Computed values

Q: What does harmonic transition-state theory on rev-vdW-DF2 give for N2O(ads) → NO(ads) + N(ads) on the Ni(111) surface (remark: this method missed its lab check on barriers)?
A: The log10 of the forward rate coefficient in s⁻¹ at 200 °C is 9.8, the log10 of the forward rate coefficient in s⁻¹ at 300 °C is 10.4, the log10 of the forward rate coefficient in s⁻¹ at 400 °C is 10.9, the log10(k_rev/s⁻¹) at 300 °C, per site at unit coverages is -3.8 and the log10 of the probability of reaction per surface impingement from the gas at 300 °C is -0.9.

Q: What does harmonic transition-state theory on RPBE//rev-vdW-DF2 give for the reaction Mo(PhEt)2* + O* → Mo(cyclo[C(CHCH3)CHCHCHCHCH])(PhEt)* + OH* on Mo(110) precovered with 9.1 O per nm² (1.75 nm² cell, PhEt: ethylbenzene) (remark: includes a transfer of charge that depends on the cell, and is probably overstated; may be too fast, as any rise to the separated fragments isn't counted)?
A: The log10(k_f/s⁻¹) at 200 °C, per site at unit coverages is -23.0, the log10(k_f/s⁻¹) at 300 °C, per site at unit coverages is -16.9 and the log10(k_f/s⁻¹) at 400 °C, per site at unit coverages is -12.6.

Q: What does harmonic transition-state theory on r2SCAN+rVV10//rev-vdW-DF2 give for cleavage of chlorine from surface-bound AlClI2, with AlI2 and Cl both staying adsorbed, on Al3Ti(110) terminated by aluminum (remark: the same calculation in rev-vdW-DF2 missed its lab check on barriers)?
A: The log10 of the forward rate coefficient in s⁻¹ at 200 °C is 10.6, the log10 of the forward rate coefficient in s⁻¹ at 300 °C is 11.0, the log10 of the forward rate coefficient in s⁻¹ at 400 °C is 11.2, the log10(k_rev/s⁻¹) at 300 °C, per site at unit coverages is 11.6 and the log10 of the probability of reaction per surface impingement from the gas at 300 °C is 0.0.

Task: estimate the harmonic transition-state theory on r2SCAN+rVV10//rev-vdW-DF2 result for Ru(C2H4)Cl3* dissociation into RuCl3* and C2H4* on Ru(0001) (remark: the same calculation in rev-vdW-DF2 missed its lab check on barriers; further bonds break past the saddle).
Answer: log10 of the forward rate coefficient in s⁻¹ at 200 °C 7.2, log10 of the forward rate coefficient in s⁻¹ at 300 °C 8.3, log10 of the forward rate coefficient in s⁻¹ at 400 °C 9.0 and log10(k_rev/s⁻¹) at 300 °C, per site at unit coverages 10.5

Q: What does harmonic transition-state theory on rev-vdW-DF2 give for cleavage of hydrogen from surface-bound CH2C(CH2)NH, with CH2C(CH2)N and H both staying adsorbed, on NiSi2(111) terminated by silicon (remark: this method missed its lab check on barriers)?
A: The log10 of the forward rate coefficient in s⁻¹ at 200 °C is 0.7, the log10 of the forward rate coefficient in s⁻¹ at 300 °C is 2.9, the log10 of the forward rate coefficient in s⁻¹ at 400 °C is 4.4 and the log10(k_rev/s⁻¹) at 300 °C, per site at unit coverages is 5.2.

Task: estimate the harmonic transition-state theory on r2SCAN+rVV10//rev-vdW-DF2 result for the elementary step TaNBr3* → TaNBr2* + Br* on the N-terminated (10-11) surface of ε-phase TaN (remark: the same calculation in rev-vdW-DF2 missed its lab check on barriers; no saddle was found on the path).
Answer: log10 of the forward rate coefficient in s⁻¹ at 200 °C 13.0, log10 of the forward rate coefficient in s⁻¹ at 300 °C 13.1, log10 of the forward rate coefficient in s⁻¹ at 400 °C 13.1 and log10(k_rev/s⁻¹) at 300 °C, per site at unit coverages 6.3

Q: What does harmonic transition-state theory on r2SCAN+rVV10//rev-vdW-DF2 give for the reaction SiBr2Cl* → SiBrCl* + Br* on Si-terminated C54-TiSi2(111) (remark: the same calculation in rev-vdW-DF2 missed its lab check on barriers)?
A: The log10 of the forward rate coefficient in s⁻¹ at 200 °C is 11.1, the log10 of the forward rate coefficient in s⁻¹ at 300 °C is 11.4, the log10 of the forward rate coefficient in s⁻¹ at 400 °C is 11.5 and the log10(k_rev/s⁻¹) at 300 °C, per site at unit coverages is 10.5.

Q: What does harmonic transition-state theory on rev-vdW-DF2 give for MoO(NH3)Cl3* → MoO(HCl)(NH2)Cl2* on the Mo/N-terminated β-Mo2N(001) surface (remark: this method missed its lab check on barriers)?
A: The log10 of the forward rate coefficient in s⁻¹ at 200 °C is -0.5, the log10 of the forward rate coefficient in s⁻¹ at 300 °C is 1.7, the log10 of the forward rate coefficient in s⁻¹ at 400 °C is 3.3 and the lg(k_rev/s⁻¹) at 300 °C is 9.7.

Task: estimate the harmonic transition-state theory on RPBE//rev-vdW-DF2 result for the bond-breaking step that turns adsorbed AlH3Br into adsorbed AlH2Br plus hydrogen adatom on Al/Sc-terminated Al3Sc(111) (remark: the saddle has no imaginary mode on a rigid slab; the saddle is mainly another motion than the bond's breaking).
Answer: log10 of the forward rate coefficient in s⁻¹ at 200 °C 12.7, log10 of the forward rate coefficient in s⁻¹ at 300 °C 12.5, log10 of the forward rate coefficient in s⁻¹ at 400 °C 12.4 and log10(k_rev/s⁻¹) at 300 °C, per site at unit coverages 9.1

Q: What does harmonic transition-state theory on optB88-vdW//rev-vdW-DF2 give for the reaction Al(CH3CH(CH2)CH3)3Cl* → Al(CH3CH(CH2)CH3)2Cl* + CH3CH(CH2)CH3* on Al-terminated θ-CuAl2(001) (remark: the same calculation in rev-vdW-DF2 missed its lab check on barriers; only an estimate, as no saddle converged)?
A: The log10 of the forward rate coefficient in s⁻¹ at 200 °C is 9.8, the log10 of the forward rate coefficient in s⁻¹ at 300 °C is 10.5, the log10 of the forward rate coefficient in s⁻¹ at 400 °C is 10.9 and the log10(k_rev/s⁻¹) at 300 °C, per site at unit coverages is 6.3.

Q: What does harmonic transition-state theory on r2SCAN+rVV10//rev-vdW-DF2 give for the reaction MeCpH* → (MeCp)* + H* on Rh(211) (MeCpH: 1-methylcyclopentadiene) (remark: the same calculation in rev-vdW-DF2 missed its lab check on barriers; the slab's lower magnetic state isn't used)?
A: The log10 of the forward rate coefficient in s⁻¹ at 200 °C is 7.7, the log10 of the forward rate coefficient in s⁻¹ at 300 °C is 8.6, the log10 of the forward rate coefficient in s⁻¹ at 400 °C is 9.3, the log10(k_rev/s⁻¹) at 300 °C, per site at unit coverages is 4.4 and the log10 of the probability of reaction per surface impingement from the gas at 300 °C is 0.0.

Q: What does harmonic transition-state theory on optB88-vdW//rev-vdW-DF2 give for C2H5(ads) → C2H4(ads) + H(ads) on the Ir(111) surface (remark: the same calculation in rev-vdW-DF2 missed its lab check on barriers)?
A: The log10 of the forward rate coefficient in s⁻¹ at 200 °C is 8.0, the log10 of the forward rate coefficient in s⁻¹ at 300 °C is 8.8, the log10 of the forward rate coefficient in s⁻¹ at 400 °C is 9.4 and the log10(k_rev/s⁻¹) at 300 °C, per site at unit coverages is 6.3.